Simulation summary

| Formula | Symmetry | Case | Method | Height above the unrelaxed step edge [Å] | Offset from the unrelaxed step edge towards the lower terrace [Å] | Shortest Pt-Cu distance [Å] |
|---|---|---|---|---|---|---|
| Cu | Fm-3m | solute Pt on the (111) surface, unreconstructed, with the A step (close-packed, with a square microfacet), on the vicinal (557) surface with terraces 12.4 Å wide, one Pt per 7.6 Å of step, with Pt in place of a top-layer Cu atom at the step's foot | PBEsol | -1.97 | 1.52 | 2.52 |